S-for-Rh substitution at the coincidence-site-lattice interface of RhAl(110) with O-terminated α-quartz SiO2(0001), 1.25 nm² of interface per solute atom, surface cell ratio 10:6, relative rotation 0°, residual SiO2 strain 0.9% / -1.1%; GGA-PBEsol (remark: the same calculation in r2SCAN missed its lab check; an idealized interface, with no sites tried inside the SiO2; the partner has distorted; the fracture surfaces are metastable; the conductor would break within itself first; the bare oxygen-rich face may have a lower form); free-surface minus interface segregation energy per solute atom (Rice-Wang, negative = embrittling), with the solute on the RhAl fracture surface -0.88 eV